| compound | symmetry | system | method | remark | result |
|---|---|---|---|---|---|
| ZrWSn2Se4S4 | C2/m | +1.5% biaxial strain parallel to (100) | LDA | - | mean atomic volume 24.0 Å3/atom |
| Li2ZnTiH8 | P-1 | [001] axis strained uniaxially by -3% | PBE | - | mh* (harmonic average over directions) 1.224 m_0 |
| Sn3SiO8 | P2 | [100] axis strained uniaxially by +3% | GLLB-SC | - | computed smallest direct gap 3.764 eV |
| ZrHf2TiSe8 | C222 | - | PBEsol | doubtful: it includes the strain energy of another functional's geometry | heat of formation -1.09 eV per atom |